Crystal	Space group	System	Functional	Result
As4 Ba8 H2 O1	I4/mmm	+0.5% axial strain in the [001] direction	DFT (PBE)	calculated band gap 0.76 eV
Ag1 O1 Rb1	I4/mmm	-	DFT (PBE)	ΔE$_{f}$ -0.80 eV/atom